First-principles data

formula & space group & theory & Ba 5d partial density of states at the Fermi level per eV per Ba atom & Pt 5d partial density of states at the Fermi level per eV per Pt atom & In 5s partial density of states at the Fermi level per eV per In atom & In 5p partial density of states at the Fermi level per eV per In atom \\
\hline
BaPt2In2 & I4/mmm & r2SCAN meta-GGA & 0.46 & 0.32 & 0.094 & 0.58 \\